{"formula": "4H-SiC", "sg": "P63mc", "case": "P on Si's site next to interstitial C, 4H polytype, charge +1, spin 1, on the hexagonal site of Si, about Cs symmetry, nucleus: C with 4 Si at 1.85 to 1.89 Å, 2.73 Å from the atom with the most spin, mean of 2 alike", "xc": "DFT-HSE06", "isotropic ¹³C hyperfine coupling a [MHz]": 15.5, "axial ¹³C hyperfine coupling b (A∥ = a + 2b) [MHz]": 1.97, "net spin on the atom (in its Voronoi cell) [electrons]": 0.038, "net s spin on the atom (in its PAW sphere) [electrons]": 0.005, "net p spin on the atom (in its PAW sphere) [electrons]": 0.018}
{"formula": "C", "sg": "Fd-3m", "case": "F on C's site, charge 0, spin 3/2, about C3v symmetry, nucleus: C with 4 C at 1.54 to 1.55 Å, 2.53 Å from the atom with the most spin, mean of 3 alike", "xc": "DD-PBE0 on HSE06 geometries", "remark": "a state with opposed spins is lower; not HSE06's ground state", "isotropic ¹³C hyperfine coupling a [MHz]": 4.74, "axial ¹³C hyperfine coupling b (A∥ = a + 2b) [MHz]": -0.40, "net spin on the atom (in its Voronoi cell) [electrons]": 0.018}